Calculated properties

crystal	space group	functional	formation enthalpy [eV atom⁻¹]
Bi$_3$Nb$_2$Ta	No. 109	HSE	0.3